First-principles data

Task: estimate the r²SCAN result for the La4SrSi3O13(10-12) surface [P-3, trigonal].
Answer: surface energy per unit area 1.06 J/m^2

Q: What does r2SCAN+rVV10 give for the Ni5Co2(31-2) surface [C2/c, monoclinic]?
A: The surface energy per unit area is 2.65 J/m^2.

Q: What does r²SCAN give for the (401) surface of Sc5HfC4 [C2/m]?
A: The surface energy per unit area is 1.53 J/m^2.

Task: estimate the DFT-LDA result for the Ir2SrGe2(001) surface [I4/mmm, tetragonal].
Answer: surface energy per unit area 1.11 J/m^2

Q: What does r²SCAN give for the YSb3Te6(0001) surface [R3m, rhombohedral]?
A: The surface energy per unit area is 0.06 J/m^2.

Task: estimate the r2SCAN+U+rVV10 result for the (14-50) surface of Li3CuF6 [R-3].
Answer: surface energy per unit area 0.62 J/m^2

Task: estimate the r²SCAN result for the Cu4Te3Se(001) surface [Pmn2_1, orthorhombic].
Answer: surface energy per unit area 0.27 J/m^2

Task: estimate the r²SCAN result for the Os2ZrSc(111) surface [Fm-3m, cubic].
Answer: surface energy per unit area 2.75 J/m^2

Task: estimate the RPBE result for the Sn2CuAs3(11-1) surface [Cc, monoclinic].
Answer: surface energy per unit area 0.37 J/m^2

Task: estimate the r²SCAN result for the MoTa4C4(310) surface [I4/m, tetragonal].
Answer: surface energy per unit area 2.09 J/m^2

Task: estimate the r2SCAN+rVV10 result for the Ce2SbTe(001) surface [P4/mmm, tetragonal].
Answer: surface energy per unit area 0.73 J/m^2

Task: estimate the r²SCAN result for the Ga2Nd2Sb(10-17) surface [R-3m, rhombohedral].
Answer: surface energy per unit area 1.05 J/m^2